First-principles data

bromargyrite (AgBr), (0 0 1) surface, 8.8 Å film; PBE+D3(BJ); EA 4.5 eV; vs observed: AgBr (Fm-3m): electron affinity = 3.5 eV (p-type)
trigonal PdSeTe (space group #156), P-for-Se substitution, 25% P; WC; density of states N(E) averaged over approximately E_F ± 0.4 eV 0.393 states/eV per atom
orthorhombic Ag5AuIn2 (space group #21); GGA-PBEsol; density of states N(E) averaged over approximately E_F ± 0.4 eV 0.285 states/eV per atom; mixing energy relative to Au3In and Ag3In in the I4/mmm structure -14.57 meV atom⁻¹
hcp Co (space group #194), Mn substitutional, 1 in 36; GGA-PBEsol (remark: doubtful); M_tot per cell 57.46 μ_B
hexagonal close-packed Rh (0001) surface, 8.8 Å film; GGA-PBEsol; work function Φ 5.4 eV; vs observed: Rh (Fm-3m): work function = 4.9 eV (polycrystal, Richardson fit with A = 100, thermionic emission)
GeSiO4 (space group C2221), (110) surface, 10.2 Å film; RPBE; EA 3.9 eV
LiCl (space group Immm), O substituting for Cl, under +1.6% of biaxial strain in the (110) plane, 1 in 16; PBE0@PBE; theoretical max. energy gap near E_F 4.672 eV; theoretical HOMO-LUMO energy gap ΔE_HL 3.527 eV; M_tot per cell 1 μ_B; highest spin moment of any atom 0.475 μ_B; vs observed: undoped LiCl (NaCl structure, Fm-3m): band gap = 9.5 eV (approximate value)
In2GaAlP4 (space group Cm), (010) surface, 10.0 Å film; r²SCAN; γ_surf 0.8 J/m2
GeC, sheet; r²SCAN; E_vac − E_VBM 5.0 eV
monoclinic AlTi (space group #12); GGA-PBEsol; density of states N(E) averaged over approximately E_F ± 0.2 eV 0.663 states/eV per atom; mean carrier speed at the Fermi energy 3.231 10⁵ m/s
trigonal SSeW (space group #164); rev-vdW-DF2; cell volume per atom 19 A^3/atom
NbC (space group F-43m); revPBE (remark: doubtful: it includes the strain energy of another functional's geometry); ΔE_f -0.1 eV atom⁻¹; vs observed: NbC (Fm-3m): formation enthalpy = -33.2 kcal/mol, or -0.72 eV/atom (298 K)